Computed values

Crystal, Space group, Case, Functional, Remark, Result
orthorhombic HfO2 (hafnium dioxide), Pca21, "complex formed by hafnium-site silicon and hafnium-site tantalum (Si_{Hf}–Ta_{Hf}), in its lowest form at each charge", DD-r²SCAN, not checked against measurements, "relaxation volume (charge state -2, electron reservoir at the VBM) 6.3 Å³; Ω_rel for q = -2 with EF at the conduction-band minimum 2.7 Å³"
(101) surface of α-cristobalite SiO2 with a single-silanol density of 4.9 nm⁻², -, "C atom (in C8H23OSb2Si2; bonded to 2 H, O and C) of the adsorbed product of the step O-Sb(OEt)2* + Sb(SiMe3)3 → O-Sb(OEt)(Sb(SiMe3)2)* + SiMe3(OEt) (earlier: Sb(OEt)3 binds at O-H and loses OEt as EtOH), coverage 0.61 per nm²", r²SCAN ΔSCF on r²SCAN+rVV10 geometries, "its lab check passed, but had no case like this; the product may have lower forms; less sure, as electrons probably drifted into a level that the hole pulls down", "C 1s core-level binding energy (CLBE, from the surface's pre-adsorption vacuum level, aligned to one measured peak) 291.85 eV"